clean Mo(110) surface, MoF6 adsorbed on a full inhibitor layer of trimethoxy(propyl)silane (bound by Si(nPr)(OMe)3 → SiC5H13O2* + CH2O* + ½ H2; 2.0 per nm²), 1.54 nm² surface unit cell, gas-phase pressure of 10 Pa by transition-state theory on optB88-vdW//r2SCAN+rVV10 (remark: not checked against measurements; it binds more strongly between the inhibitors; the adsorbed precursor is ionized, so this holds only at about one per cell; with estimated vibrations) → log10 of the equilibrium site occupancy (fraction of sites) by the intact molecule at 400 °C, neglecting reactions 0.0
amorphous MoO3 with an OH density of 4.1 nm⁻², as a model of native Mo oxide, reaction [C2H3O2]* + MoO2Cl2 → Cl* + [C2H3O2]MoO2Cl* at a full inhibitor layer of acetic acid (bound by AcOH + OH* → C2H3O2* + H2O; 4.1 per nm²), 1.46 nm² surface unit cell, gas-phase pressure of 10 Pa by transition-state theory on ωB97M-V//r2SCAN+rVV10 (remark: not checked against measurements; a structure isn't fully relaxed; from a constrained structure, not a true saddle; one patch of a glass that a learned potential made; the reference layer relaxed to a lower form; with estimated vibrations) → activation energy of the reaction from the adsorbed state, from the local Arrhenius slope at 400 °C 0.75 eV, log10 of the surface reaction rate constant relative to the adsorbed state, k in s⁻¹, T = 400 °C 7.6, log10 of the backward rate constant (s⁻¹) at 400 °C 5.9, log10 of forward reaction events per site per second at 400 °C, disregarding the reverse reaction -0.9
Ru(0001)-(1×1)-H with H in fcc sites, reaction Ru(tmm)(CO)3 → Ru(tmm)(CO)2* + CO* (Ru(tmm)(CO)3 = tricarbonyl(trimethylenemethane)ruthenium), 1.01 nm² surface unit cell, gas-phase pressure of 10 Pa by transition-state theory on r2SCAN+rVV10 (remark: this method missed its lab check on sticking probabilities; another reaction may be faster; the product can fall back, so it assumes a further step that takes 1 s) → log10 of the site-normalised net rate (s⁻¹) at 150 °C, parallel reactions not considered -11.7, log10 of the site-normalised net rate (s⁻¹) at 250 °C, parallel reactions not considered -11.1, log10 of the site-normalised net rate (s⁻¹) at 350 °C, parallel reactions not considered -11.5, log10 of the site-normalised net rate (s⁻¹) at 450 °C, parallel reactions not considered -11.8
chlorinated monoclinic HfO2(-111), with 2.3 terminal Cl and 6.9 bridging Cl per nm², reaction Cl* + aniline → NHPh* + HCl, 1.31 nm² cell, gas at 10 Pa by transition-state theory on ωB97M-V//r2SCAN+rVV10 (remark: r2SCAN+rVV10 missed its lab check on sticking probabilities; a lower path may exist; includes the strain of a crowded layer; the saddle may be that of another motion) → log10 of the site-normalised net rate (s⁻¹) at 150 °C, parallel reactions not considered -12.1, log10 of the site-normalised net rate (s⁻¹) at 250 °C, parallel reactions not considered -10.1, log10 of the site-normalised net rate (s⁻¹) at 350 °C, parallel reactions not considered -8.7, log10 of the site-normalised net rate (s⁻¹) at 450 °C, parallel reactions not considered -7.7
clean (100)-oriented TiN surface, bis(N,N'-diisopropylacetamidinato)manganese adsorbed on a full inhibitor layer of aniline (bound by aniline → C6H6N* + ½ H2; 4.5 per nm²), A = 1.78 nm² per cell by optB88-vdW//r2SCAN+rVV10 (remark: not checked against measurements) → molecular adsorption energy (negative if bound) -0.99 eV
amorphous SiO2 film surface with an areal OH density of 4.1/nm², dicarbonyl(cyclopentadienyl)cobalt adsorbed on a full inhibitor layer of bis(dimethylamino)dimethylsilane (bound by SiMe2(NMe2)2 + H* → SiC4H12N* + C2H7N; 2.1 per nm²), less one molecule per cell,, A = 1.45 nm² per cell by transition-state theory on r2SCAN+rVV10 (remark: not checked against measurements; one patch of a glass that a learned potential made; the reference layer relaxed to a lower form; the slab has a lower form; with estimated vibrations) → Arrhenius activation energy of molecular desorption at 250 °C 0.55 eV, log10 of the desorption prefactor of the molecularly adsorbed species in s⁻¹ at 250 °C 17.2, base-10 logarithm of the rate constant for desorption of the intact molecule in s⁻¹ at 150 °C 10.6, base-10 logarithm of the rate constant for desorption of the intact molecule in s⁻¹ at 250 °C 11.9, base-10 logarithm of the rate constant for desorption of the intact molecule in s⁻¹ at 350 °C 12.7
β-Si3N4(0001) with 6.0 OH and 6.0 NH per nm², carrying the product of O-H* + Mo(MeCp)(CO)2(NO) → O-Mo(CO)2(NO)* + MeCpH, reaction Mo(CO)2(NO)* + H2 → Mo(CO)(NO)(H2)* + CO, 1.50 nm² surface unit cell, gas-phase pressure of 10 Pa by transition-state theory on optB88-vdW//r2SCAN+rVV10 (remark: not checked against measurements; a higher saddle may lie on the way; the precursor's own reaction is doubtful; the saddle may be that of another motion; the slab has a lower form) → activation energy of the reaction from the adsorbed state, from the local Arrhenius slope at 250 °C 1.31 eV, log10 of the surface reaction rate constant relative to the adsorbed state, k in s⁻¹, T = 250 °C 1.6, log10 of the backward rate constant (s⁻¹) at 250 °C 12.3, log10 of the fraction of impinging molecules that react at 250 °C -12.9
clean Cu(111) surface, reaction Ru(tmm)(CO)3 → Ru(tmm)(CO)2* + CO* (Ru(tmm)(CO)3 = tricarbonyl(trimethylenemethane)ruthenium), A = 0.88 nm² per cell by optB88-vdW//r2SCAN+rVV10 (remark: not checked against measurements) → ΔE, separated reactants → adsorbed products -1.12 eV